According to r²SCAN, half-Heusler RhTiSb has a largest Pockels coefficient of 1.43 pm/V, a largest n3r of 103 pm/V, a largest n3r over the permittivity along the field of 4.00 pm/V and a refractive index of 4.157.
According to r²SCAN, Mg2GeSiN4 [Pmn21] has a largest Pockels coefficient of 0.95 pm/V, a largest n3r of 8.86 pm/V and a largest n3r over the permittivity along the field of 0.97 pm/V.
According to r2SCAN and r2SCAN+rVV10, tetragonal MgAg₂SiSe₄ [I4̄2m, no. 121] has a largest Pockels coefficient of 1.94 pm/V, a largest n3r of 30.8 pm/V and a largest n3r over the permittivity along the field of 3.60 pm/V.
At the r2SCAN and r2SCAN+rVV10 level, cubic BiAuCaBa [F4̄3m, no. 216] shows a largest Pockels coefficient of 2.15 pm/V, a largest n3r of 226 pm/V, a largest n3r over the permittivity along the field of 6.22 pm/V and a refractive index of 4.72.
At the r2SCAN and r2SCAN+rVV10 level, SrAu2SiSe4 [I222] shows a largest Pockels coefficient of 4.76 pm/V, a largest n3r of 77.0 pm/V and a largest n3r over the permittivity along the field of 4.49 pm/V.
At the r2SCAN and r2SCAN+rVV10 level, orthorhombic SnGeSe₂ [Pmc2₁, no. 26] shows a largest Pockels coefficient of 8.54 pm/V, a largest n3r of 459 pm/V and a largest n3r over the permittivity along the field of 15.7 pm/V.
According to r²SCAN, monoclinic TiZr₂Pb₃O₉ [Cm, no. 8] has a largest Pockels coefficient of 15.3 pm/V, a largest n3r of 197 pm/V and a largest n3r over the permittivity along the field of 6.27 pm/V.
According to r2SCAN and r2SCAN+rVV10, Ba2Sr2BiSbO [I4mm] has a largest Pockels coefficient of 3.55 pm/V, a largest n3r of 87.3 pm/V and a largest n3r over the permittivity along the field of 2.95 pm/V.